DFT results

When La on Si's site near the interface of nitrided SiO2 on the polar faces of 4H-SiC (2.9 Å deep on the 4H-SiC side of interface 1, nitrided SiO2/Si-face 4H-SiC(0001)) is calculated with DFT-HSE06 (remark: one site in one model; shallow levels aren't counted), the stable charge state q at E_F = E_V (4H-SiC) is 2 e and the thermodynamically stable charge state with the Fermi level at the 4H-SiC CBM is -1 e.